First-principles data

| compound | case | theory | remark | quadrupole coupling C_Q of ¹⁷O [MHz] | field-gradient asymmetry η |
|---|---|---|---|---|---|
| amorphous InGaZnO₄ (a-InGaZnO₄) | O atom (bonded to 1 In, 1 Ga and 2 Zn; to 1 In, 1 Ga and 1 Zn without the defect; 3.06 Å from the defect) at interstitial H (charge -1; as a hydroxyl; nearest metals Zn at 2.4 Å, Ga at 2.5 Å, Ga at 2.7 Å, Zn at 2.9 Å and Zn at 2.9 Å) | r2SCAN | such values missed their lab check; a learned potential made the glass; it may ionize in a larger cell; metals trap two of the electrons, and in HSE06 such forms are almost never as stable as charge +1 | -3.34 | 0.36 |